First-principles data

| crystal | system | theory | remark | Bader charge of the reacting O atom at the transition state [e] | Bader charge of the reacting Si atom at the transition state [e] | Bader charge of the reacting F atom at the transition state [e] | Bader charge of the reacting N atom at the transition state [e] |
|---|---|---|---|---|---|---|---|
| a-SiO2 with 4.1 F atoms/nm² | etch step (*O)2SiF2 + HF(g) + NH3(g) → (*O)SiF3 + *OH + NH3(g) (HF breaking the Si-O back bond, with NH3 as the proton's relay), 1.45 nm² slab cell, reaction at the Si with starting bonds of 1.56 and 1.58 Å to F and 1.60 and 1.61 Å to O, of which the 1.61 Å one is cleaved | r2SCAN+rVV10 | one patch of a glass that a learned potential made; one site of one small amorphous model; the saddle covers only a later part of the step; the surface is metastable, as it has a lower form; charges from the smooth valence density | -1.51 | 3.28 | -0.84 | -1.26 |